{"formula": "Y6As3TeS2", "sg": "C2/m", "xc": "hybrid DFT (HSE06)", "density of states within about 0.4 eV of the Fermi energy [states/eV per atom]": 0.286}
{"formula": "intermetallic W2Rh9Zn", "sg": "#123", "xc": "hybrid DFT (HSE06)", "density of states within about 0.4 eV of the Fermi energy [states/eV per atom]": 0.479}
{"formula": "(10-10) intermetallic MgCu3Zn2 surface", "sg": "#194", "case": "3.6 Å slab", "xc": "DFT (PBEsol)", "remark": "doubtful", "electron work function [eV]": 4.19}
{"formula": "intermetallic Nb2WMo", "sg": "#123", "case": "neutral molybdenum antisite on the niobium site (Mo_Nb), 32-atom cell, chemical potentials of the pure elements", "xc": "DFT (r2SCAN)", "formation energy E_f [eV]": 0.00}
{"formula": "SrCaMgPBi", "sg": "#36", "xc": "hybrid DFT (HSE06)", "theoretical band gap Eg [eV]": 1.26}
{"formula": "intermetallic VWRhPt", "sg": "#47", "case": "tantalum on the tungsten site (Ta_W), 1-in-8 replacement", "xc": "DFT (r2SCAN)", "a-axis length [Å]": 3.804, "lattice constant b [Å]": 3.859, "cell parameter along the c axis [Å]": 3.912, "doped-site bond distance d_avg, averaged over the 12 nearest neighbours [Å]": 2.754, "per-atom volume change ΔV/V0 [%]": 0.431}
{"formula": "SrFe2PAs", "sg": "#107", "case": "gallium on the arsenic site (Ga_As), 1-in-5 replacement", "xc": "DFT (PBEsol)", "ΔE_sub [eV]": 1.29}
{"formula": "Sc2TeS", "sg": "#160", "xc": "mBEEF", "remark": "doubtful: the average over energy may be far from the value at the Fermi level itself, and can even change the other way", "density of states within about 0.4 eV of the Fermi energy [states/eV per atom]": 0.390}
{"formula": "Y3Sc7", "case": "(100) film, about 8 Å thick ({110} on the underlying cubic axes)", "xc": "hybrid DFT (HSE06)", "density of states within about 0.2 eV of the Fermi energy [states/eV per atom]": 1.398}
{"formula": "Cd2OS", "sg": "#156", "case": "neutral cadmium vacancy (V_Cd) (next to 1 O), 36-atom cell, chemical potentials of the pure elements", "xc": "DFT (LDA)", "remark": "doubtful: it includes the strain energy of another functional's geometry", "formation energy E_f [eV]": 3.65}
{"formula": "Ni2CuAl2", "sg": "P3m1", "xc": "vdW-DF2", "density of states within about 0.2 eV of the Fermi energy [states/eV per atom]": 0.492}
{"formula": "intermetallic WAl5", "sg": "#182", "case": "rhenium on the aluminum site (Re_Al) (site 3 of 3), 1-in-30 replacement", "xc": "DFT (PBEsol)", "density of states within about 0.4 eV of the Fermi energy [states/eV per atom]": 0.291}